crystal & case & functional & remark & result \\
\hline
unsupported (10-10) nanosheet of 6 cation layers taken from the wurtzite polymorph of ZnO (P6_3mc) & 2×1 supercell, 2 × (NH substituted for O) per 34 Å² cell on each surface & r2SCAN+rVV10 & not checked against measurements & avg. M–NH bond length (surface NH, bound to 3 cations) 1.93 Å; ⟨q_Bader⟩ of μ_3-NH at the surface -1.04 e; mean surface M–(μ_4-O) bond distance 1.95 Å; mean Bader charge of 4-coordinate oxygen at the surface -1.26 e \\
a free-standing (100) film of 6 cation layers cut from β (C2/m) Ga2O3 & indexed on a 12.2 × 3.0 × 5.8 Å cell, 2×1 cell, with 2 × (O replaced by NH) on each face per 35 Å² cell & r2SCAN+rVV10 & not checked against measurements & avg. M–NH bond length (surface NH, bound to 3 cations) 2.00 Å; ⟨q_Bader⟩ of μ_3-NH at the surface -1.05 e; mean surface M–(μ_3-O) bond distance 1.95 Å; mean Bader charge of 3-coordinate oxygen at the surface -1.31 e \\
vacuum-separated Hf0.5Zr0.5O2 (100) slab containing 8 cation planes and constructed from the tetragonal structure (space group P42/nmc) & planes indexed in a 3.6 × 3.6 × 5.2 Å lattice, alternating hafnium and zirconium planes, NH replacing oxygen at 1 site(s) per 37 Å² on each face & r2SCAN+rVV10 & not checked against measurements; the film left that phase as it relaxed, and what it became depends on the search & avg. M–NH bond length (surface NH, bound to 3 cations) 2.26 Å; ⟨q_Bader⟩ of μ_3-NH at the surface -1.20 e; mean surface M–(μ_3-O) bond distance 2.13 Å; mean Bader charge of 3-coordinate oxygen at the surface -1.32 e \\
unsupported (0001) nanosheet of 6 cation layers taken from the wurtzite polymorph of AlN (P6_3mc) & 2×2 slab model with a 33 Å² cross section, F⁻/H⁺ added to the positive/negative side, 4 per side & r2SCAN+rVV10 & not checked against measurements & average cation–NH bond length for 3-fold coordinated NH on the negative polar surface 1.90 Å; ⟨q_Bader⟩ for NH coordinated by 3 cations on the negative polar face -1.72 e \\